DFT results

| Formula | Space group | Case | Functional | Remark | Result |
|---|---|---|---|---|---|
| α-Al2O3 | R-3c, #167 | oxygen-site carbon neighboring aluminum-site yttrium, charge 0, spin 1, about C1 symmetry, nucleus: O with 4 Al at 1.85 to 1.99 Å, 2.63 Å from the atom with the most spin | r2SCAN on HSE06 geometries | in a test radical the isotropic part was over 25% off the all-electron value | isotropic ¹⁷O hyperfine coupling a -12.1 MHz; axial ¹⁷O hyperfine coupling b (A∥ = a + 2b) -4.53 MHz |
| GaPtSc | Pnma, #62 | - | HSE06 | not checked against measurements | ballistic conductance per area (across the (111) plane) 0.561 ×10¹⁵ S/m²; ballistic conductance per area (mean over all planes) 0.539 ×10¹⁵ S/m² |